{"formula": "PdTiSi", "sg": "Pnma", "xc": "r2SCAN+SOC", "remark": "The undoped crystal's own electrons and holes change the coefficient by 10 μV/K or more up to 10²¹ per cm³ at 300 K, up to 10²¹ at 600 K and up to 10²¹ at 900 K, and the second set's often at heavier doping and lower temperature too. Those values hang on the overlap, and on giving electrons and holes the same relaxation time. HSE06 gives these bands no gap", "σ_a/τ (undoped, 300 K) [×10¹⁸ per Ω m s]": 18, "σ_a/τ (undoped, 600 K) [×10¹⁸ per Ω m s]": 24, "σ_a/τ (undoped, 900 K) [×10¹⁸ per Ω m s]": 32, "σ_b/τ (undoped, 300 K) [×10¹⁸ per Ω m s]": 27, "σ_b/τ (undoped, 600 K) [×10¹⁸ per Ω m s]": 34, "σ_b/τ (undoped, 900 K) [×10¹⁸ per Ω m s]": 42}
{"formula": "Rb2Al2Sb2O7", "sg": "P-3m1", "case": "holes", "xc": "HSE06+SOC", "300 K Seebeck coefficient when doped to 1e+18 carriers per cubic centimeter [μV K⁻¹]": 738, "300 K Seebeck coefficient when doped to 1e+19 carriers per cubic centimeter [μV K⁻¹]": 540, "300 K Seebeck coefficient when doped to 1e+20 carriers per cubic centimeter [μV K⁻¹]": 341, "300 K Seebeck coefficient when doped to 1e+21 carriers per cubic centimeter [μV K⁻¹]": 144}